M-EuTaO₄, at 600 K by DFT-r2SCAN => median free path ℓ of the phonons that carry heat 9.0 nm, thermal-conductivity-weighted median phonon group velocity 2.6 km s⁻¹, τ_median of heat-conducting phonons 3.2 ps
ScIn(PO4)2 [I-4m2] by DFT-r2SCAN => ω_max 1193 cm-1, maximum longitudinal phonon frequency at the Gamma point 1193 cm-1, ⟨ω_ph⟩ 491 cm-1, Debye temperature θ_D from the average phonon frequency 941 K, largest gap in the phonon spectrum 290 cm-1, zero-point vibrational energy 91.2 meV/atom
orthorhombic BaMgSi [Pnma], at 300 K by DFT-r2SCAN => wavenumber below which vibrational modes carry 50% of the heat current 43 cm-1, wavenumber below which vibrational modes carry 90% of the heat current 96 cm-1
Sr2YbMoO6 [P21/c] by PBEsol+U => total (electronic + ionic) dielectric constant 27.1
NiCrTiS4 [Imma], at 300 K by DFT-r2SCAN (remark: metallic, and in good metals electrons carry most of the heat; the lattice part leaves out scattering by electrons, so may be too high) => κ_lat (a axis) 6.0 W/(m K), b-axis lattice thermal conductivity 8.0 W/(m K), lattice part of the thermal conductivity along c 5.7 W/(m K)
Ag2SnCl6 [R-3] by r²SCAN+rVV10 => 1D u_rms(Ag) at 298 K 0.217 Å, 1D u_rms(Sn) at 298 K 0.125 Å, 1D u_rms(Cl) at 298 K 0.154 Å
Y4Hf3O12 [P-1], electrons by r²SCAN + spin-orbit coupling => 300 K Seebeck coefficient when doped to 1e+18 carriers per cubic centimeter -616 uV/K, 300 K Seebeck coefficient when doped to 1e+19 carriers per cubic centimeter -419 uV/K, 300 K Seebeck coefficient when doped to 1e+20 carriers per cubic centimeter -236 uV/K, 300 K Seebeck coefficient when doped to 1e+21 carriers per cubic centimeter -82 uV/K
orthorhombic Sr₂CaAsN [Imma], electron transport by HSE06 + spin-orbit coupling => 300 K Seebeck coefficient when doped to 1e+18 carriers per cubic centimeter -312 uV/K, 300 K Seebeck coefficient when doped to 1e+19 carriers per cubic centimeter -136 uV/K, 300 K Seebeck coefficient when doped to 1e+20 carriers per cubic centimeter -40 uV/K
monoclinic OsSbTe [P2₁/c] by DFT-HSE06 => clamped-ion dielectric permittivity ε(∞) 15.9, refractive index 3.99, birefringence 0.169, R (below E_g) 0.359, optical polarizability 13.4 Å³ per formula unit
monoclinic BiCd₄O(BO₃)₃ [Cm] by DFT-r2SCAN => ferroelectric switching barrier (upper bound) 311 meV/atom, ideal polarisation reversal field (upper limit) 194 MV/cm, total-energy difference E(nonpolar reference) − E(polar) 311 meV/atom
monoclinic Y₂ScAlO₆ [P2₁/c], p-type transport by HSE06 + spin-orbit coupling => 600 K Seebeck coefficient when doped to 1e+18 carriers per cubic centimeter 725 uV/K, 600 K Seebeck coefficient when doped to 1e+19 carriers per cubic centimeter 528 uV/K, 600 K Seebeck coefficient when doped to 1e+20 carriers per cubic centimeter 335 uV/K, 600 K Seebeck coefficient when doped to 1e+21 carriers per cubic centimeter 172 uV/K
orthorhombic CaZnO₂ [Pnma], electron transport by r²SCAN + spin-orbit coupling => 900 K Seebeck coefficient when doped to 1e+18 carriers per cubic centimeter -510 uV/K, 900 K Seebeck coefficient when doped to 1e+19 carriers per cubic centimeter -314 uV/K, 900 K Seebeck coefficient when doped to 1e+20 carriers per cubic centimeter -138 uV/K
orthorhombic Bi₂OS₂ [Cmc2₁], p-type transport by r²SCAN + spin-orbit coupling (remark: The undoped crystal's own electrons and holes change the coefficient by 10 μV/K or more up to 10¹⁸ per cm³ at 900 K, and the second set's often at heavier doping and lower temperature too. Those values hang on the gap, and on giving electrons and holes the same relaxation time. r2SCAN usually makes a gap too narrow. HSE06 gives these bands a gap of 1.29 eV) => 300 K Seebeck coefficient when doped to 1e+18 carriers per cubic centimeter 500 uV/K, 300 K Seebeck coefficient when doped to 1e+19 carriers per cubic centimeter 304 uV/K, 300 K Seebeck coefficient when doped to 1e+20 carriers per cubic centimeter 129 uV/K, 300 K Seebeck coefficient when doped to 1e+21 carriers per cubic centimeter 38 uV/K
cubic HgAl₂Se₄ [Fd3̄m], electron transport by HSE06 + spin-orbit coupling => maximum S²σ/τ at 300 K 1.1 ×10¹⁰ W/(m K² s), maximum S²σ/τ at 600 K 3.6 ×10¹⁰ W/(m K² s), maximum S²σ/τ at 900 K 7.9 ×10¹⁰ W/(m K² s)
hexagonal In₂S₃ [P6₁], at 300 K by r²SCAN+rVV10 => κ_lat (a axis) 2.0 W/(m K), b-axis lattice thermal conductivity 2.0 W/(m K), lattice part of the thermal conductivity along c 2.4 W/(m K)
monoclinic CaLa₂Te₄ [P2/m] by r²SCAN+rVV10 => Te rms displacement from equilibrium along a, ⟨u_a²⟩^(1/2), at 298 K 0.110 Å, √⟨u_b²⟩ of Te at 298 K 0.109 Å, rms displacement of Te along c at 298 K 0.110 Å
orthorhombic Y₂SiO₅ [Pnma], p-type transport by HSE06 + spin-orbit coupling => 900 K Seebeck coefficient when doped to 1e+18 carriers per cubic centimeter 820 uV/K, 900 K Seebeck coefficient when doped to 1e+19 carriers per cubic centimeter 622 uV/K, 900 K Seebeck coefficient when doped to 1e+20 carriers per cubic centimeter 423 uV/K, 900 K Seebeck coefficient when doped to 1e+21 carriers per cubic centimeter 221 uV/K
monoclinic SrZnAs₂O₇ [P2₁/c] by DFT-r2SCAN => ω_max 929 cm-1, maximum longitudinal phonon frequency at the Gamma point 929 cm-1, ⟨ω_ph⟩ 380 cm-1, Debye temperature θ_D from the average phonon frequency 730 K, largest gap in the phonon spectrum 169 cm-1, zero-point vibrational energy 70.8 meV/atom
KEuMo2O8 [P-1], at 300 K by DFT-r2SCAN => median free path ℓ of the phonons that carry heat 9.4 nm, thermal-conductivity-weighted median phonon group velocity 2.0 km s⁻¹, τ_median of heat-conducting phonons 4.2 ps
tetragonal MgSnSb₂ [I4̄2d] by r²SCAN+rVV10 => pressure coefficient of the highest-frequency mode 9.7 cm-1/GPa, Grüneisen parameter γ_i of the highest-wavenumber mode 1.58, lowest mode Grüneisen parameter γ_i, excluding modes below 50 cm-1 -1.0, volumetric elastic modulus 42 GPa
triclinic Ba(AsF₆)F [P1̄], p-type transport by r²SCAN + spin-orbit coupling => 900 K Seebeck coefficient when doped to 1e+18 carriers per cubic centimeter 760 uV/K, 900 K Seebeck coefficient when doped to 1e+19 carriers per cubic centimeter 562 uV/K, 900 K Seebeck coefficient when doped to 1e+20 carriers per cubic centimeter 363 uV/K, 900 K Seebeck coefficient when doped to 1e+21 carriers per cubic centimeter 160 uV/K
rhombohedral ScCrN₂ [R3̄m] by r²SCAN and HSE06 => frequency ω of the strongest infrared-active mode 490 cm-1, highest infrared intensity among the vibrational modes 3888 km/mol, total infrared intensity 6161 km/mol, highest polar longitudinal optical phonon frequency 718 cm-1
half-Heusler DyAuPb by r²SCAN + spin-orbit coupling (remark: The undoped crystal's own electrons and holes change the coefficient by 10 μV/K or more up to 10²⁰ per cm³ at 300 K, up to 10²⁰ at 600 K and up to 10²⁰ at 900 K, and the second set's often at heavier doping and lower temperature too. Those values, of which some even have their sign reversed, hang on the overlap, and on giving electrons and holes the same relaxation time. r2SCAN can close a real gap. In the DFT code and without spin-orbit coupling, HSE06 gives these bands no gap) => intrinsic Seebeck coefficient at 300 K -40 uV/K, intrinsic Seebeck coefficient at 600 K -50 uV/K, intrinsic Seebeck coefficient at 900 K -59 uV/K
tetragonal SrAgF₄ [I4/mcm] by DFT-r2SCAN => hull distance 0.0 meV/atom, cohesive energy (E_coh) 4.16 eV atom⁻¹, ρ_calc 4.89 g/cm3